DFT results

r2SCAN predicts that dissolved Ta in cubic ZrN [Fm-3m, #225] (rich limits set by the pure elements or spontaneous vacancies, ignoring other compounds) (remark: not checked against measurements) has a Q$_{int}$ (equilibrium, Zr-rich, from the most stable site) of 10.50 eV and a Q$_{int}$ (equilibrium, N-rich, from the most stable site) of 12.72 eV.
RPBE on r2SCAN geometries gives dissolved W in cubic TaC [Fm-3m, #225] (rich limits set by the pure elements or spontaneous vacancies, ignoring other compounds) (remark: not checked against measurements) a Q$_{int}$ (equilibrium, Ta-rich, from the most stable site) of 10.90 eV and a Q$_{int}$ (equilibrium, C-rich, from the most stable site) of 11.32 eV.
r2SCAN predicts that dissolved Mn in cubic Ta [Im-3m, #229] (remark: this method missed its lab check; this route is in doubt) has an equilibrium interstitial diffusion activation energy Q, measured from its lowest-energy site of 3.14 eV.
RPBE on r2SCAN geometries gives dissolved Co in WN [Pm-3m] (rich limits set by the pure elements or spontaneous vacancies, ignoring other compounds) (remark: not checked against measurements; this route is in doubt) a Q$_{int}$ (equilibrium, W-rich, from the most stable site) of 5.29 eV and a Q$_{int}$ (equilibrium, N-rich, from the most stable site) of 5.29 eV.
RPBE on r2SCAN geometries gives dissolved Mo in orthorhombic TiSi$_2$ [Fddd, #70] (rich limits set by the pure elements or spontaneous vacancies, ignoring other compounds) (remark: not checked against measurements) a Q$_{int}$ (equilibrium, Ti-rich, from the most stable site) of 3.73 eV and a Q$_{int}$ (equilibrium, Si-rich, from the most stable site) of 5.27 eV.
r2SCAN gives dissolved Pt in TiN [Fm-3m] (rich limits set by the pure elements or spontaneous vacancies, ignoring other compounds) (remark: not checked against measurements) a Q$_{int}$ (equilibrium, Ti-rich, from the most stable site) of 7.56 eV and a Q$_{int}$ (equilibrium, N-rich, from the most stable site) of 7.23 eV.
RPBE on r2SCAN geometries predicts that dissolved Li in tetragonal MoSi$_2$ [I4/mmm, #139] (rich limits set by the pure elements or spontaneous vacancies, ignoring other compounds) (remark: not checked against measurements; may not be converged with the cell's size; this route is in doubt) has a Q$_{int}$ (equilibrium, Mo-rich, from the most stable site) of 4.98 eV and a Q$_{int}$ (equilibrium, Si-rich, from the most stable site) of 4.29 eV.
PBEsol on r2SCAN geometries predicts that dissolved Ge in hexagonal TaSi$_2$ [P6$_2$22, #180] (rich limits set by the pure elements or spontaneous vacancies, ignoring other compounds) (remark: not checked against measurements) has a Q$_{int}$ (equilibrium, Ta-rich, from the most stable site) of 5.74 eV and a Q$_{int}$ (equilibrium, Si-rich, from the most stable site) of 4.87 eV.
RPBE on r2SCAN geometries predicts that dissolved Mn in cubic TiC [Fm-3m, #225] (rich limits set by the pure elements or spontaneous vacancies, ignoring other compounds) (remark: not checked against measurements) has a Q$_{int}$ (equilibrium, Ti-rich, from the most stable site) of 5.30 eV and a Q$_{int}$ (equilibrium, C-rich, from the most stable site) of 5.80 eV.
r2SCAN predicts that dissolved Ti in tetragonal Mo$_2$N [I4$_1$/amd, #141] (rich limits set by the pure elements or spontaneous vacancies, ignoring other compounds) (remark: not checked against measurements; the host's order may not be its lowest; the perfect host can distort, which makes this less sure; a lower, rearranged form of the interstitial may be missing; this route is in doubt) has a Q$_{int}$ (equilibrium, Mo-rich, from the most stable site) of 7.72 eV and a Q$_{int}$ (equilibrium, N-rich, from the most stable site) of 7.74 eV.
r2SCAN predicts that dissolved Mg in tetragonal WSi$_2$ [I4/mmm, #139] (rich limits set by the pure elements or spontaneous vacancies, ignoring other compounds) (remark: not checked against measurements; may not be converged with the cell's size; this route is in doubt) has a Q$_{int}$ (equilibrium, W-rich, from the most stable site) of 8.51 eV and a Q$_{int}$ (equilibrium, Si-rich, from the most stable site) of 8.04 eV.
optB86b-vdW on r2SCAN geometries gives dissolved Ag in tetragonal Ti$_2$N [P4$_2$/mnm, #136] (rich limits set by the pure elements or spontaneous vacancies, ignoring other compounds) (remark: not checked against measurements) a Q$_{int}$ (equilibrium, Ti-rich, from the most stable site) of 1.48 eV and a Q$_{int}$ (equilibrium, N-rich, from the most stable site) of 3.65 eV.